Calculated properties

## SnV2(PO4)3 (space group C2)
r²SCAN+U results
Sn 5s electron count per atom (filled states): 1.8
centroid of the occupied Sn 5s PDOS (E_VBM = 0): -4.26 eV
Sn 5p electron count per atom (filled states): 0.9
centroid of the occupied Sn 5p PDOS (E_VBM = 0): -4.43 eV
V 3d electron count per atom (filled states): 3.0
centroid of the occupied V 3d PDOS (E_VBM = 0): -3.29 eV

## NiCr3(OH)6Cl2 (space group R-3m)
r²SCAN+U shifted to the HSE06 gap results
direct optical absorption onset E_onset at 1 μm⁻¹: 3.80 eV
calculated absorption edge offset above E_g: 0.09 eV
direct optical absorption onset E_onset at 10 μm⁻¹: 4.68 eV
direct optical absorption coefficient α at λ = 589 nm: 0.00 per μm
ideal solar cell efficiency η (thickness L = 0.5 μm, direct absorption): 0.2 %

## BaCu5GaP2 (space group P4/mmm)
r2SCAN results
CIELAB lightness L*: 68
colour parameter a*: 3
b* coordinate in CIELAB colour space: 0.00
C* (CIELAB color): 3

## Na5AsS4Cl2 (space group Amm2)
r²SCAN with spin–orbit coupling results
VB spin splitting: 0.00 meV
SOC-induced conduction-band spin splitting: 0.00 meV

## Nb2CTeSe (space group P3m1)
r²SCAN+rVV10 results
reflection dip wavelength λ_dip: 530 nm
reflectance at the dip minimum: 39 %

## Mn2FeRuN4 (space group P1)
r2SCAN results
⟨q_Bader⟩(Mn): 1.39 e
⟨q_Bader⟩(Fe): 1.24 e
⟨q_Bader⟩(Ru): 1.12 e
⟨q_Bader⟩(N): -1.29 e

## Na6IrO6 (space group R-3)
r²SCAN shifted to the HSE06 gap results
refractive index perpendicular to the c axis at 589 nm: 2.36
n_c(589 nm): 2.33

## Sr2CaIn2Bi4 (space group C2/m)
r²SCAN+rVV10 results
occupied Bi 6p band centre relative to E_F: -2.67 eV

## Zr3Mo4 (space group I4/mmm)
r2SCAN results
number of electrons outside the atoms per formula unit: 0.03

## La6Mg23Bi (space group Fm-3m)
r2SCAN results
total DOS at the Fermi energy calculated with SOC: 0.60 per eV per atom

## RaCa6O(PO4)4 (space group R-3m)
r2SCAN results
conduction-band effective mass: 0.60 m_e

## K2Mn3V2O8(CO3) (space group P6_3/m)
r²SCAN+U results
main component V_zz of the EFG tensor at K: -1.86 ×10²¹ V/m²
potassium electric field gradient (EFG) asymmetry parameter: 0.00
absolute value of the nuclear quadrupole coupling constant of potassium: 2.72 MHz
highest nuclear quadrupole resonance frequency of potassium: 1.36 MHz
main component V_zz of the EFG tensor at V: -0.74 ×10²¹ V/m²
vanadium electric field gradient (EFG) asymmetry parameter: 0.00

## K2WBr2Cl4 (space group I4/m)
r²SCAN+U+rVV10 results
average atomic basin volume of potassium from Bader analysis: 21.3 Å3
average atomic basin volume of tungsten from Bader analysis: 13.4 Å3
average atomic basin volume of bromine from Bader analysis: 36.3 Å3
average atomic basin volume of chlorine from Bader analysis: 29.9 Å3

## Gd5Au2Sb (space group I4/mcm), 155Gd Mössbauer parameters
r2SCAN results
mean IS (vs. SmPd3 source): 0.29 mm/s

## Na3CeSc2S6 (space group C2/m)
r2SCAN results
magnetisation μ_0M: 0.045 T

## C10H16MnO9S (space group P2_1)
r²SCAN+rVV10 results
main component V_zz of the EFG tensor at Mn: 1.49 ×10²¹ V/m²
manganese electric field gradient (EFG) asymmetry parameter: 0.59
absolute value of the nuclear quadrupole coupling constant of manganese: 11.9 MHz
highest nuclear quadrupole resonance frequency of manganese: 3.36 MHz
main component V_zz of the EFG tensor at S: -25.5 ×10²¹ V/m²
sulfur electric field gradient (EFG) asymmetry parameter: 0.65

## Rb2TcBr6 (space group Fm-3m)
r²SCAN+rVV10 results
average atomic basin volume of rubidium from Bader analysis: 28.0 Å3
average atomic basin volume of technetium from Bader analysis: 13.7 Å3
average atomic basin volume of bromine from Bader analysis: 35.3 Å3

## Na2MnFe2(PO4)3 (space group C2/c)
HSE06 results
max abs(m) in Mn atomic spheres: 4.31 μ_B
max abs(m) in Fe atomic spheres: 3.78 μ_B

## ordered CuIn0.5Al0.5Te2 (space group I-42m)
HSE06 results
calculated band gap: 1.2 eV

## manganese sulphate (space group Pnma)
r²SCAN+U results
elastic modulus c11: 154 GPa
elastic modulus c12: 56.8 GPa
elastic modulus c13: 59.1 GPa
elastic modulus c22: 99.7 GPa
elastic modulus c23: 37.9 GPa
elastic modulus c33: 94.8 GPa

## CuV2S4 (space group F-43m)
r2SCAN results
formation energy from the elements: -1.0 eV per atom

## La2CrO5 (space group Pnma)
r²SCAN+U results
conduction-band effective mass: 17.00 m_e

## HfTi2Pd9 (space group P4/mmm)
r2SCAN results
ρλ figure of merit along the worst transport axis: 71.0 ×10⁻¹⁶ Ω m²
degree of spin polarization of the current: 13 %

## LaRhPtAl2 (space group P4/nmm)
r2SCAN results
abs. cross section per particle volume (small sphere in water, 400–700 nm): 20 μm²/μm³
abs. cross section per particle volume (small sphere in water, 700–1350 nm): 5.5 μm²/μm³

## Li5Rh3O8 (space group P-1)
r2SCAN results
Rh 4d electron count per atom (filled states): 7.1
centroid of the occupied Rh 4d PDOS (E_VBM = 0): -3.03 eV
O 2p electron count per atom (filled states): 5.0
centroid of the occupied O 2p PDOS (E_VBM = 0): -3.90 eV

## Ba2AlNbS6 (space group R-3m)
r2SCAN results
conduction-band effective mass: 0.46 m_e

## La3Rh3Sn (space group Cmcm)
r2SCAN results
average interband ε₂ between 800 and 2500 nm: 32

## Sr2Pd3PtAs4 (space group P-4m2)
r2SCAN results
calculated band gap: 0.0 eV

## ZrTiPt (space group Imma)
r2SCAN results
Zr 4d electron count per atom (filled states): 3.1
occupied Zr 4d band centre relative to E_F: -1.83 eV
Ti 3d electron count per atom (filled states): 2.9
occupied Ti 3d band centre relative to E_F: -1.78 eV
Pt 5d electron count per atom (filled states): 8.8
occupied Pt 5d band centre relative to E_F: -4.37 eV

## Rb2NpSbTe4 (space group P2/m), 121Sb Mössbauer parameters
r²SCAN+rVV10 results
Sb isomer shift δ (vs. InSb): -7.19 mm/s
signed quadrupole coupling constant (QCC) of Sb: -1.67 mm/s
main component V_zz of the EFG tensor at Sb: 3.82 ×10²¹ V/m²
antimony electric field gradient (EFG) asymmetry parameter: 0.79

## ZrPd6Sn (space group P4/mmm)
r2SCAN results
cell volume per atom: 16 Å³ per atom

## Sn2Te3 (space group P-1)
r²SCAN+rVV10 results
bulk modulus K: 17 GPa